| formula | case | functional | remark | result |
|---|---|---|---|---|
| water-solvated [Fe(C3H2O4)(H2O)4] complex | octahedral, quintet, ligand bound by 2 carboxyl O; ligand, in any protonation state: malonate | B3LYP-D4/C-PCM with no outer waters | - | O–H distance for the bond involving the most positive hydrogen atom 0.971 Å; vibrational zero-point energy 395.0 kJ mol⁻¹; coordination number of Fe 6 |
| HfO2:Ce (Pca2₁, Ce on 6.25% of cation sites) | (001) epitaxial film, -3% biaxial strain, alloy modeled by one Hf30Ce2O64 SQS, polarization reversal of 32 formula units along the lowest path found without constraints | HSE06 on r2SCAN+rVV10 geometries | not checked against measurements; the path passes a structure below both polar states | ΔEsw (switching barrier) 39.6 meV per formula unit |